At the r2SCAN level, substitutional W on an Ga site with added H near the amorphous Al2O3/amorphous InGaZnO4 interface (at a depth of 0.5 Å in amorphous InGaZnO4 from interface 1) (remark: one site in one model; the passivant doesn't stay bonded at the defect; this method missed its lab check) shows a r(O-H) at charge +4 of 0.977 Å, a harmonic-approximation O-H stretch wavenumber ν̃ at q = +4 of 3554 cm^-1, a fundamental O-H stretch frequency (anharmonic), charge state +4 of 3347 cm^-1, a harmonic O–D stretching frequency, charge state +4 of 2588 cm^-1 and an anharmonic O-D stretching frequency, charge state +4 of 2478 cm^-1. At the r2SCAN level, an O atom (bonded to 3 Ga; 3.69 Å from the defect) at interstitial H (charge +1; as a hydroxyl; nearest metals Ga at 2.3 Å, Ga at 2.3 Å, Ga at 2.8 Å, Ga at 2.8 Å and Ga at 3.2 Å) in am-Ga2O3 (remark: not checked against measurements; a learned potential made the glass; without the cell's charged background, about 0.2 eV higher per unit of positive charge; with the core hole its sign may differ) shows an initial-state contribution to the O 1s binding energy shift from the average over O atoms in the defect-free film of 0.30 eV and an initial-state ΔBE(O 1s) vs. the same atom without the defect of -0.11 eV.